DFT results

Co2NiPt (I4/mmm), (100) surface, d_slab = 3.6 Å by LDA+SOC (remark: doubtful) -> mean density of states in a window of roughly ±0.2 eV centred on E_F 1.730 states/eV per atom
BeZn7Te8 (Amm2), Sb substituting for Te (site 3 of 4), 12.5% Sb by SCAN+rVV10 -> calculated largest E_g near the Fermi energy 1.391 eV, calculated occupied-unoccupied gap 0.000 eV
InO3Y (P6_3cm), substitutional silicon on the oxygen site (Si_O) (site 3 of 4), sublattice concentration 1/18 by GGA-PBEsol -> ΔE_sub 8.1 eV
Co7Pt6 (R-3m), (10-11) surface, d_slab = 4.0 Å by r²SCAN -> net magnetic moment μ 1.3 μB per atom